Computed values

When La2TiPt4Si3 (P-4m2, No. 115) is calculated with r2SCAN, the electrons per atom (filled shells, La 5d) is 2.3, the band centre from the Fermi level (filled shells, La 5d) is -2.72 eV, the electrons per atom (filled shells, La 4f) is 0.2, the band centre from the Fermi level (filled shells, La 4f) is -2.26 eV, the electrons per atom (filled shells, Ti 3d) is 2.9 and the band centre from the Fermi level (filled shells, Ti 3d) is -2.06 eV.
We ran r2SCAN on Fe6CoIr (Cmmm, No. 65) and found that its electrons per atom (filled shells, Fe 3d) is 6.7, its band centre from the Fermi level (filled shells, Fe 3d) is -2.70 eV, its electrons per atom (filled shells, Co 3d) is 7.8, its band centre from the Fermi level (filled shells, Co 3d) is -2.65 eV, its electrons per atom (filled shells, Ir 5d) is 8.1 and its band centre from the Fermi level (filled shells, Ir 5d) is -3.47 eV.
We ran r2SCAN on PbCdOCl2 (P21/c, No. 14) and found that its electrons per atom (filled shells, O 2p) is 5.1, its band centre from the valence band top (filled shells, O 2p) is -1.65 eV, its electrons per atom (filled shells, Cl 3p) is 5.6 and its band centre from the valence band top (filled shells, Cl 3p) is -1.88 eV.
When VFePd4 (Pmmm, No. 47) is calculated with r2SCAN, the electrons per atom (filled shells, V 3d) is 3.7, the band centre from the Fermi level (filled shells, V 3d) is -2.02 eV, the electrons per atom (filled shells, Fe 3d) is 6.4, the band centre from the Fermi level (filled shells, Fe 3d) is -3.71 eV, the electrons per atom (filled shells, Pd 4d) is 9.3 and the band centre from the Fermi level (filled shells, Pd 4d) is -3.27 eV.